Calculated properties

Crystal & Symmetry & Case & Method & Remark & Electron band mass [m0] \\
\hline
LiCuHgSiS4 & I-4 & - & HSE12s & - & 0.25 \\
C8H6N2S6 & P21/c & at 1 GPa & r2SCAN & - & 0.66 \\
TiSSe & #24 & +2% uniaxial strain along [010], other dimensions held & r2SCAN & - & 1.21 \\
CaK2Se2 & P-3m1 & -0.8% biaxial strain in the (10-10) plane & GLLB-SC & - & 0.32 \\
C$_4$H$_{10}$N$_4$O$_2$ & #14 & - & rVV10 & doubtful & 2.73 \\
ordered W$_{0.75}$Mo$_{0.25}$O$_3$ & #25 & +1% biaxial strain in the (010) plane & PBEsol & doubtful & 0.23 \\
KGaBr$_6$ (potassium gallium bromide) & #1 & - & r2SCAN & doubtful: the k-points may have missed a band edge, or a crossing of bands & 2.28 \\
HfZrO4 & P-4m2 & -1.2% biaxial strain in the (001) plane & r2SCAN & - & 0.93 \\
CsAuSe$_2$ (cesium gold selenide) & #127 & at 2 GPa & HSE06 & - & 0.50 \\
SnH$_3$Br & #36 & - & HSEsol & - & 0.46 \\
C$_{18}$H$_{18}$Cl$_2$N$_2$O$_2$ & #2 & -2% biaxial strain in the (010) plane & r2SCAN+rVV10 & - & 3.25 \\
W3Se2Te4 & P3m1 & +1.6% uniaxial strain along [1-100], other dimensions held & r2SCAN+rVV10 & - & 0.43 \\